Simulation summary

Within r2SCAN+rVV10//rev-vdW-DF2, the dissociation of adsorbed CH2C into adsorbed CHC and adsorbed H on the Ru/Si-terminated (110) surface of CsCl-type RuSi (remark: not checked against measurements) is found to have an energy change of the surface reaction, each species adsorbed on its own of 0.84 eV.